DFT results

At the a mean-field microkinetic model on optB88-vdW//rev-vdW-DF2 (worse than guessing on published processes) level, thermal ALD of RhAl on Al/Rh-terminated RhAl(110) using Rh(CH2CHCH2)(CO)2, AlCl3 and H2 in sequence (doses: 10 Pa for 2 s then 100 Pa for 10 s then 100 Pa for 10 s, with 5 s purges) (remark: this model missed its lab check; the model has no sink for the precursor's carbon, so any that stays limits growth; self-limited growth, off the film's composition, with solid Al2O3 favoured) shows a net areal density of Al atoms added per cycle at 100 °C of 0.00 atoms/nm² and a net areal density of Rh atoms added per cycle at 100 °C of 2.2 atoms/nm².

According to a mean-field microkinetic model on RPBE//rev-vdW-DF2 (worse than guessing on published processes), an AB-type thermal ALD process for Al3Ta on Al-terminated Al3Ta(110) (A = Ta(N(CH3)2)5, B = Al(C2H5)3) (doses: 10 Pa for 2 s then 100 Pa for 10 s, with 5 s purges) (remark: this model missed its lab check; the model has no sink for the precursor's carbon, so any that stays limits growth; no growth of Al3Ta; that may be false, as this functional puts deposition too far uphill) has a net areal density of Al atoms added per cycle at 100 °C of 0.00 atoms/nm² and a net areal density of Ta atoms added per cycle at 100 °C of 0.00 atoms/nm².

At the a mean-field microkinetic model on RPBE//rev-vdW-DF2 (worse than guessing on published processes) level, thermal ALD of IrAl on Al/Ir-terminated IrAl(110) using IrCl(CO)3, AlCl3 and H2 in sequence (doses: 10 Pa for 2 s then 100 Pa for 10 s then 100 Pa for 10 s, with 5 s purges) (remark: this model missed its lab check; growth from the precursor alone may be false; the model has no sink for the precursor's carbon, so any that stays limits growth; saturation is unsure, as dense layers rebuild the surface; unlimited, CVD-like growth from an endless supply of gas, off the film's composition) shows a net areal density of Al atoms added per cycle at 400 °C of 0.00 atoms/nm² and a net areal density of Ir atoms added per cycle at 400 °C of 20 atoms/nm².

According to a mean-field microkinetic model on RPBE//rev-vdW-DF2 (worse than guessing on published processes), thermal ALD of Al3Ti on Al-terminated Al3Ti(110) from Ti(CH3)2Cp2, then Al(N(CH3)2)3, then H2 (doses: 10 Pa for 2 s then 100 Pa for 10 s then 100 Pa for 10 s, with 5 s purges) (remark: this model missed its lab check; the model has no sink for the precursor's carbon, so any that stays limits growth; saturation is unsure, as dense layers rebuild the surface; no growth of Al3Ti; that may be false, as this functional puts deposition too far uphill) has a net areal density of Al atoms added per cycle at 200 °C of 0.00 atoms/nm², a net areal density of Ti atoms added per cycle at 200 °C of 0.00 atoms/nm², a net areal density of Al atoms added per cycle at 300 °C of 0.00 atoms/nm² and a net areal density of Ti atoms added per cycle at 300 °C of 0.00 atoms/nm².

According to a mean-field microkinetic model on optB88-vdW//rev-vdW-DF2 (worse than guessing on published processes), thermal ALD of TiAl on Al-terminated γ-TiAl(110) from Ti(C6H6)2, then AlH3(N(CH3)3) (doses: 10 Pa for 2 s then 100 Pa for 10 s, with 5 s purges) (remark: this model missed its lab check; the model has no sink for the precursor's carbon, so any that stays limits growth; some by-products' volatility is assumed; saturation is unsure, as dense layers rebuild the surface; no growth of TiAl, with solid Al4C3 favoured; that may be false, as this functional puts deposition too far uphill; the co-reactant alone keeps depositing its own metal; not yet steady; the lack of growth may be false, as a ligand can't leave in the model) has a net areal density of Al atoms added per cycle at 200 °C of 0.23 atoms/nm² and a net areal density of Ti atoms added per cycle at 200 °C of 0.00 atoms/nm².

According to a mean-field microkinetic model on RPBE//rev-vdW-DF2 (worse than guessing on published processes), thermal ALD of CoAl on Al/Co-terminated CoAl(110) from Co(Me-amd)2, then Al(CH3)2Cl, then H2 (doses: 10 Pa for 2 s then 100 Pa for 10 s then 100 Pa for 10 s, with 5 s purges, Me-amd: N,N'-dimethylacetamidinate) (remark: this model missed its lab check; the model has no sink for the precursor's carbon, so any that stays limits growth; no growth of CoAl; that may be false, as this functional puts deposition too far uphill) has a net areal density of Al atoms added per cycle at 300 °C of 0.00 atoms/nm² and a net areal density of Co atoms added per cycle at 300 °C of 0.00 atoms/nm².

According to a mean-field microkinetic model on RPBE//rev-vdW-DF2 (worse than guessing on published processes), thermal ALD of RuAl on Al-terminated RuAl(100) from Ru(tmm)(CO)3, then Al(CH3CH(CH2)CH3)3 (doses: 10 Pa for 2 s then 100 Pa for 10 s, with 5 s purges, tmm: trimethylenemethane) (remark: this model missed its lab check; growth from the precursor alone may be false; the model has no sink for the precursor's carbon, so any that stays limits growth; no growth of RuAl; that may be false, as this functional puts deposition too far uphill) has a net areal density of Al atoms added per cycle at 100 °C of 0.00 atoms/nm² and a net areal density of Ru atoms added per cycle at 100 °C of 0.00 atoms/nm².

At the a mean-field microkinetic model on RPBE//rev-vdW-DF2 (worse than guessing on published processes) level, thermal ALD of Al3Sc on Al/Sc-terminated Al3Sc(111) from Sc(N(CH3)2)3, then AlH3(N(CH3)3) (doses: 10 Pa for 2 s then 100 Pa for 10 s, with 5 s purges) (remark: this model missed its lab check; growth from the precursor alone may be false; the model has no sink for the precursor's carbon, so any that stays limits growth; saturation is unsure, as dense layers rebuild the surface; the cycles deposit an excess of the co-reactant's metal, off the film's composition; the co-reactant alone keeps depositing its own metal) shows a net areal density of Al atoms added per cycle at 200 °C of 1.1e+06 atoms/nm² and a net areal density of Sc atoms added per cycle at 200 °C of 0.47 atoms/nm².

At the a mean-field microkinetic model on RPBE//rev-vdW-DF2 (worse than guessing on published processes) level, thermal ALD of NiAl on Al/Ni-terminated NiAl(110) using NiCl2, AlCl3 and H2 in sequence (doses: 10 Pa for 2 s then 100 Pa for 10 s then 100 Pa for 10 s, with 5 s purges) (remark: this model missed its lab check; growth from the precursor alone may be false; no growth of NiAl; that may be false, as this functional puts deposition too far uphill) shows a net areal density of Al atoms added per cycle at 400 °C of 0.00 atoms/nm² and a net areal density of Ni atoms added per cycle at 400 °C of 0.15 atoms/nm².

At the a mean-field microkinetic model on optB88-vdW//rev-vdW-DF2 (worse than guessing on published processes) level, thermal ALD of CuAl2 on Al-terminated θ-CuAl2(001) from Cu(P(CH3)3)(acac), then Al(CH3CH(CH2)CH3)3 (doses: 10 Pa for 2 s then 100 Pa for 10 s, with 5 s purges, acac: acetylacetonate) (remark: this model missed its lab check; the precursor already loosens a ligand as it lands; the model has no sink for the precursor's carbon, so any that stays limits growth; saturation is unsure, as dense layers rebuild the surface; no growth of CuAl2, with solid Al2O3 favoured; that may be false, as this functional puts deposition too far uphill; the co-reactant alone keeps depositing its own metal; not yet steady) shows a net areal density of Al atoms added per cycle at 300 °C of 0.0094 atoms/nm², a net areal density of Cu atoms added per cycle at 300 °C of 0.00 atoms/nm², a net areal density of Al atoms added per cycle at 400 °C of 0.54 atoms/nm² and a net areal density of Cu atoms added per cycle at 400 °C of 0.00 atoms/nm².